strontium thioaluminate (SrAl2S4) in #70
functional: DFT-HSE06
atomic volume: 24 Å3/atom

Na2CrF4 in #14
functional: r²SCANh
theoretical band gap: 3.1 eV

Ca2Pd4Al3 in #64
functional: r²SCAN+rVV10
mass per unit volume: 6.07 g/cm³
formation energy with respect to competing phases: 11 meV atom⁻¹
cohesive energy of the solid: 4.54 eV atom⁻¹
density of states at the Fermi energy: 0.38 per eV per atom

Co2Mn3O8 in #31
functional: DFT-r2SCAN
modulus of rigidity: 69 GPa
modulus of elasticity in tension: 181 GPa

MgV2Ga4 in #139
functional: DFT-r2SCAN
atomic volume: 16 Å3/atom

trilead diarsenate (Pb3(AsO4)2) in #166, (10-11) surface plane
functional: DFT-r2SCAN
remark: perhaps lowered by a distortion
specific surface energy: 0.3 J/m²

CdZn4O5 in I-4m2
functional: DFT-HSE06
theoretical band gap: 1.9 eV

Ga2GeTe in #122
functional: the study of doping limits (r²SCAN+rVV10, against HSE06's band edges)
depth of the n-type pinning level below the bottom of the conduction band: 0.40 eV
p-type doping limit above the VBM: -0.17 eV